First-principles data

amorphous In-Zn oxide (In:Zn = 1:3), Zn atom (bonded to 4 O; 3.74 Å from the defect) at an O vacancy (charge 0; the missing O was bonded to 2 In and 2 Zn; nearest metals Zn at 1.5 Å, In at 1.9 Å, In at 2.4 Å, Zn at 2.6 Å and Zn at 3.0 Å)
functional: r²SCAN
remark: such values missed their lab check; a learned potential made the glass; it may ionize in a larger cell; includes a lasting rearrangement of the glass
quadrupole coupling C_Q of ⁶⁷Zn: -25.3 MHz
field-gradient asymmetry η: 0.44